Calculated properties

With r2SCAN, we obtain for Sb4 Sr3 Y2 [R3] a volume of 33.4 Å³ per atom.
With r2SCAN, we obtain for In2Al3N5 [Cmc21] a volume of 12.2 Å³ per atom.